According to r2SCAN+rVV10, the thallium praseodymium thulium selenide Tl3PrTm2Se6 (C2/m, #12) has a splitting of the top two valence bands of 1.01 eV.
According to r²SCAN, C1 O1 Y2 (C2/c, #15) has an Im ε_inter at ħω = 0.5 eV of 12, an Im ε_inter at ħω = 0.75 eV of 11, an Im ε_inter at ħω = 1 eV of 9.2, an Im ε_inter at ħω = 1.25 eV of 8.0, an Im ε_inter at ħω = 1.5 eV of 7.2 and an Im ε_inter at ħω = 2 eV of 6.1.
According to HSE, the vanadium molybdenum oxide V2MoO6 (P42/mnm, #136) has a calculated bandgap Eg for a single spin orientation of 3.77 eV.
According to r2SCAN+rVV10, Br5 Cl1 Rb2 Sn1 (I4mm, #107) has a formation energy from the elements of -1.5 eV per atom.
According to r²SCAN, the potassium platinum sulfide KPt2S3 (R-3m, #166) has a B0 of 37 GPa.
According to r2SCAN+rVV10, the sodium palladium bromide Na2PdBr5 (Cmcm, #63) has a lightness (L*) of 57, a CIE a* of 6, a yellowness (b*) of 16 and a CIELAB chroma of 17.
At the HSE level, Co1 O4 S1 (Pmn21, #31) shows a calculated band-gap energy of 4.7 eV.
At the r2SCAN+U level, MnIn2O5 (Pnma) shows an EFG Vzz (Mn) of -4.10 ×10²¹ V/m², an EFG asymmetry parameter η at the Mn site of 0.11, an abs(CQ) for Mn of 32.7 MHz and a maximum manganese nuclear quadrupole resonance (NQR) frequency of 9.79 MHz.
At the r²SCAN level, As3 La2 P1 Pt4 (P-4m2, #115) shows a per-atom electron population of the occupied La(5d) states of 2.1, a centroid of the occupied La 5d PDOS (EF = 0) of -3.20 eV, a per-atom electron population of the occupied La(4f) states of 0.2, a centroid of the occupied La 4f PDOS (EF = 0) of -2.12 eV, a per-atom electron population of the occupied Pt(5d) states of 8.8 and a centroid of the occupied Pt 5d PDOS (EF = 0) of -3.96 eV.
At the r2SCAN+rVV10 level, C5H5Cs (Pnma, #62) shows a mean Bader effective charge QB of Cs of 0.83 e, a mean Bader effective charge QB of C of -0.17 e and a mean Bader effective charge QB of H of 0.00 e.
According to r2SCAN shifted to the HSE06 gap, the rubidium scandium titanium oxide RbScTi2O6 (C2/c, #15) has a refractive index in the long-wavelength limit of 1.85, a high-frequency dielectric constant ε∞ of 3.42, a refractive index at a wavelength of 589 nm of 1.89, a long-wavelength birefringence of 0.064, a birefringence at 589 nm of 0.071 and an Abbe coefficient of 29.
According to r²SCAN, the calcium bismuth oxide CaBiO3 (C2/m, #12) has a mean Bader atomic volume of calcium of 13.0 Å³, a mean Bader atomic volume of bismuth of 15.0 Å³ and a mean Bader atomic volume of oxygen of 15.3 Å³.
According to r2SCAN+U, Ge1 Ni1 O3 (R-3, #148) has an EFG Vzz (Ni) of 0.24 ×10²¹ V/m², an EFG asymmetry parameter η at the Ni site of 0.00, an abs(CQ) for Ni of 0.930 MHz, a maximum nickel nuclear quadrupole resonance (NQR) frequency of 0.465 MHz, an EFG Vzz (Ge) of 2.25 ×10²¹ V/m² and an EFG asymmetry parameter η at the Ge site of 0.00.
According to HSE, the rubidium sodium strontium bromide RbNaSrBr4 (P21/m, #11) has a calculated band-gap energy of 5.1 eV.
According to r2SCAN+rVV10, BaAuSn2As (Cmcm) has a volume-normalized absorption cross section of a small nanosphere in water (400–700 nm) of 16 μm²/μm³ and a volume-normalized absorption cross section of a small nanosphere in water (700–1350 nm) of 5.5 μm²/μm³.
According to r²SCAN, the manganese iron silicide MnFe4Si3 (Amm2, #38) has a mean Bader atomic volume of manganese of 11.1 Å³, a mean Bader atomic volume of iron of 11.1 Å³ and a mean Bader atomic volume of silicon of 12.5 Å³.
According to r²SCAN, CaZr2Ni9 intermetallic (R-3m, #166) has a Zr local moment of -0.07 μB.
According to r²SCAN, BaCa2Pd intermetallic (Cmcm, #63) has a per-atom electron population of the occupied Ba(5p) states of 6.0, a centroid of the occupied Ba 5p PDOS (EF = 0) of -14.25 eV, a per-atom electron population of the occupied Pd(4d) states of 9.7 and a centroid of the occupied Pd 4d PDOS (EF = 0) of -2.92 eV.
At the r2SCAN+rVV10 level, the indium neptunium chloride InNpCl5 (C2/c, #15) shows a magnetic moment of 0.0 μ_B/atom.
At the r²SCAN level, the nickel copper silicide Ni12Cu2Si7 (P-6, #174) shows a volume-normalized absorption cross section of a small nanosphere in water (400–700 nm) of 19 μm²/μm³ and a volume-normalized absorption cross section of a small nanosphere in water (700–1350 nm) of 6.0 μm²/μm³.
According to r²SCAN, the hafnium titanium niobium nitride HfTi2NbN4 (P2/m, #10) has a per-atom electron population of the occupied Hf(5d) states of 2.3, a centroid of the occupied Hf 5d PDOS (EF = 0) of -5.05 eV, a per-atom electron population of the occupied Ti(3d) states of 2.5, a centroid of the occupied Ti 3d PDOS (EF = 0) of -4.00 eV, a per-atom electron population of the occupied Nb(4d) states of 3.5 and a centroid of the occupied Nb 4d PDOS (EF = 0) of -4.09 eV.
According to r²SCAN, Ca3RhC4 (C2/m) has a mean Bader atomic volume of calcium of 13.4 Å³, a mean Bader atomic volume of rhodium of 23.8 Å³ and a mean Bader atomic volume of carbon of 16.1 Å³.
According to r²SCAN, La12Ru6Sn intermetallic (Im-3, #204) has a calculated band-gap energy of 0.0 eV.
At the r2SCAN+rVV10 level, B1 Te1 (R-3m, #166) shows a stiffness coefficient c11 of 187 GPa, a stiffness coefficient c12 of 30.4 GPa, a stiffness coefficient c13 of 7.0 GPa, a stiffness coefficient c33 of 31.9 GPa, a stiffness coefficient c44 of 13.2 GPa and a stiffness coefficient c14 of -0.3 GPa.